Computed values

With PW91, we obtain for Sn3Pb3Si2 [P3m1] (uniaxial strain ∥ [1-100]: +1%) a calculated band gap of 0.0 eV.

With LDA+SOC, we obtain for NaCl-type LaBi an electronic density of states near the Fermi level (within about 0.2 eV) of 0.219 states/eV per atom and a ⟨vF⟩ of 4.225 10⁵ m/s.